According to r2SCAN, a neutral Sb vacancy in SrAu4Sb (space group F-43m) (24-atom cell) has a mean outward shift of the defect site's first shell of neighbours of -0.039 Å and a largest shift of a host atom of 0.119 Å.
According to r2SCAN, the SnBeSb₂(110) surface (space group I-42d, tetragonal) (14.9 Å thick) has a surface energy of 0.70 J/m².
According to PET-MAD-S 1.6 (machine-learned potential), the neutral C(Al) defect in Al₂W₃Zr₃C₄ (space group P-3m1, trigonal) (relative to the pure elements, supercell of 48 atoms) has a formation energy of 4.06 eV.
At the optB88-vdW level, the neutral V(Mg) defect in MgCaSrPSb (space group Cmc2₁, orthorhombic) (relative to the pure elements, supercell of 30 atoms) (remark: doubtful: it includes the strain energy of another functional's geometry) shows a formation energy of 2.67 eV.
According to PBEsol, the Zn(Ga) defect in corundum-type Ga₂O₃ (sublattice concentration 1/16) has a net spin moment of the cell of 0.999 μB and a largest spin moment on one atom of 0.108 μB.
At the optPBE-vdW level, the neutral Sb(Te) defect in USbTe (space group P4/nmm, tetragonal) (supercell of 24 atoms) shows a density of states within about 0.4 eV of the Fermi level of 1.814 states/eV per atom, a spin polarisation near the Fermi level of 83.61 %, a net spin moment of the cell of 19.59 μB and a largest spin moment on one atom of 2.398 μB.
At the r2SCAN level, Fe₃RuSr₄O₁₂ (space group P4/mmm, tetragonal) shows a spin polarisation near the Fermi level of 22.02 % and a largest spin moment on one atom of 3.814 μB.
According to MACE-MPA-0 (machine-learned potential), InK₂Cl₃ (space group Immm, orthorhombic) has a bulk modulus of 17 GPa.
At the PBEsol level, the neutral V(Mo) defect in alpha-MoB₂ (space group P6/mmm, hexagonal) (Mo-rich case, periodic cell with 24 atoms) shows a formation energy of 0.41 eV.
At the r2SCAN level, K2SrCr2O8 (space group R-3m) shows an electron effective mass of 3.04 electron masses.
According to LDA, In2Ga8P5Sb5 (space group Cm) has a calculated gap between filled and empty levels of 0.000 eV.
According to HSE06, the N(O) defect in ScLa₃O (space group R-3m, rhombohedral) (sublattice concentration 1/7) has a substitution energy of 3.08 eV.